With PBE+D4, we obtain for MgHgAl4O8 (magnesium mercury aluminum oxide) (No. 216) (remark: doubtful: it includes the strain energy of another functional's geometry) an E_form of -2.65 eV/atom. Calculations on Ta2NbGe6 (tantalum niobium germanide) (No. 21) with rSCAN (remark: doubtful: it includes the strain energy of another functional's geometry) yield an E_form of -0.26 eV/atom. Calculations on Pt5NiGe2Si2 (No. 8) with DFT-PBEsol (remark: doubtful: it includes the strain energy of another functional's geometry) yield an E_form of -0.55 eV/atom. With MACE-MPA-0 (machine-learned potential), we obtain for Ta8C5 (tantalum carbide) (No. 166) an E_form of -0.61 eV/atom. With DFT (LDA), we obtain for InGaAlN3 (Cm) (remark: doubtful: it includes the strain energy of another functional's geometry) an E_form of -0.80 eV/atom. With MACE-MPA-0 (machine-learned potential), we obtain for 3R-MoSSe (remark: doubtful: it includes the strain energy of another functional's geometry) an E_form of -0.74 eV/atom. With DFT (LDA), we obtain for BaPbHf2O6 (P4/mmm) (remark: doubtful: it includes the strain energy of another functional's geometry) an E_form of -3.25 eV/atom. Calculations on InAlO3 (I4/mcm) with SevenNet-l3i5 (machine-learned potential) yield an E_form of -2.10 eV/atom. With WC, we obtain for YGaN2 (yttrium gallium nitride) (No. 166) an E_form of -0.92 eV/atom. Calculations on RbLiNb2O6 (R3) with MACE-MPA-0+D3(BJ) (machine-learned potential) yield an E_form of -2.58 eV/atom. Calculations on Ta2MoSi6 (tantalum molybdenum silicide) (No. 21) with optB88-vdW (remark: doubtful: it includes the strain energy of another functional's geometry) yield an E_form of -0.32 eV/atom. With PW91, we obtain for AgSiF6 (No. 2) (remark: doubtful: it includes the strain energy of another functional's geometry) an E_form of -2.31 eV/atom. With DFT (LDA), we obtain for BaMnCoAs2 (barium manganese cobalt arsenide) (No. 119) (remark: doubtful) an E_form of -0.65 eV/atom. With DFT (LDA), we obtain for PbSiPAs (No. 160) an E_form of 0.06 eV/atom. Calculations on NbFeN2 (P-4m2) with PET-OMat-S (machine-learned potential) yield an E_form of -0.44 eV/atom. Calculations on ZrSnSe4 (zirconium tin selenide) (No. 10) with r2SCAN+rVV10 (remark: doubtful: it includes the strain energy of another functional's geometry) yield an E_form of -0.94 eV/atom. Calculations on MgScTe2I (No. 119) with PET-MAD-S 1.6 (machine-learned potential) yield an E_form of -1.09 eV/atom. With DFT (LDA), we obtain for BaCaHf2O6 (barium calcium hafnium oxide) (No. 123) an E_form of -3.88 eV/atom. Calculations on Al5GaSb6 (aluminum gallium antimonide) (No. 157) with PBE+D3 (remark: doubtful: it includes the strain energy of another functional's geometry) yield an E_form of -0.16 eV/atom. Calculations on Ga2Al2PN3 (Pmm2) with DFT (LDA) (remark: doubtful: it includes the strain energy of another functional's geometry) yield an E_form of -1.00 eV/atom. With DFT-PBE, we obtain for Cd2HfO4 (cadmium hafnium oxide) (No. 55) an E_form of -2.02 eV/atom. Calculations on Be3CoO4 (I-42m) with DFT-r2SCAN yield an E_form of -2.41 eV/atom. With DFT-PBEsol, we obtain for Ti3Zr2N5 (titanium zirconium nitride) (No. 166) (remark: doubtful: it includes the strain energy of another functional's geometry) an E_form of -1.91 eV/atom. Calculations on MnAsTe3 (No. 12) with r2SCAN+rVV10 (remark: doubtful: it includes the strain energy of another functional's geometry) yield an E_form of -0.13 eV/atom.